Calculated properties

AlPtY (#62), DFT-r2SCAN optimised structure, b$_0$ < a$_0$ < c$_0$ by HSE06 + Boltzmann transport with a constant mean free path (remark: the same calculation in r2SCAN missed its lab check; the mean Hall coefficient's sign depends on the scattering that is assumed) -> 295 K ordinary Hall coeff. (low field, B along a, − for electrons, + for holes) -1.90 ×10⁻¹⁰ m³/C, ordinary R$_H$ at 295 K (H ∥ b, low-field limit, negative if electron-like) -3.92 ×10⁻¹⁰ m³/C, low-field ordinary Hall coefficient R$_H$ at 295 K for B ∥ c 3.14 ×10⁻¹⁰ m³/C, ordinary ⟨R$_H$⟩ (295 K, B → 0, orientation average) -0.892 ×10⁻¹⁰ m³/C
Zn$_{12}$Sc (#139), r²SCAN geometry by HSE06 + Boltzmann transport with a constant relaxation time (remark: the same calculation in r2SCAN missed its lab check on Hall coefficients for a constant mean free path; the mean Hall coefficient's sign depends on the scattering that is assumed) -> 295 K ordinary Hall coeff. (low field, B along a, − for electrons, + for holes) -2.74 ×10⁻¹⁰ m³/C, low-field ordinary Hall coefficient R$_H$ at 295 K for B ∥ c 0.997 ×10⁻¹⁰ m³/C, ordinary ⟨R$_H$⟩ (295 K, B → 0, orientation average) -1.49 ×10⁻¹⁰ m³/C
CsCl-type OsHf by r2SCAN + Boltzmann transport with electron-phonon scattering (remark: this method missed its lab check on Hall coefficients for a constant mean free path) -> ordinary Hall coefficient for ω$_{cτ}$ ≪ 1 at 295 K (R$_H$ < 0 for electrons) 18.6 ×10⁻¹⁰ m³/C, phonon-limited Hall mobility μ$_H$ at 295 K 460 cm²/(V s)
Rh$_3$CaB$_2$ (#191), r²SCAN geometry by HSE06 + Boltzmann transport with a constant relaxation time (remark: the same calculation in r2SCAN missed its lab check on Hall coefficients for a constant mean free path; a component's sign depends on the scattering that is assumed) -> 295 K ordinary Hall coeff. (low field, B along a, − for electrons, + for holes) 5.63 ×10⁻¹⁰ m³/C, low-field ordinary Hall coefficient R$_H$ at 295 K for B ∥ c 4.07 ×10⁻¹⁰ m³/C, ordinary ⟨R$_H$⟩ (295 K, B → 0, orientation average) 5.11 ×10⁻¹⁰ m³/C